Computed values

Within HSE06, rhombohedral GaIn2Sc2N5 in R-3m is found to have a K_0 of 211 GPa.

Within SevenNet-l3i5 (machine-learned potential), tetragonal WCs2Br4I2 in I4/mmm is found to have a K_0 of 8 GPa.